Crystal	Symmetry	Theory	ΔH_f [eV/atom]
AuCu3-type MgPd3	-	r²SCAN	-0.46
NpMnB4	Pbam	r²SCAN	-0.57
tetragonal Ba1 Ge2 Mn2	I4/mmm	r2SCAN+rVV10	-0.51
monoclinic Br7 Fe2 Rb1	C2	r2SCAN+rVV10	-0.97
orthorhombic B2 N3 U2 Zr1	Cmmm	r²SCAN	-1.36
orthorhombic Pt1 Sr1 Zn2	Cmcm	r²SCAN	-0.62
Na4AgBr5	R-3m	r2SCAN+rVV10	-1.53
Mn2FeCl6	P42/mnm	r2SCAN+U	-1.48